- NbCl4 (space group C2/m): PBE+D3(BJ) calculated bandgap 0.98 eV
- ordered TaMoS2.5Se1.5 (space group Pm, monoclinic): LDA (remark: doubtful) density of electronic states g(E) within roughly 0.4 eV on either side of the Fermi level 0.445 states/eV per atom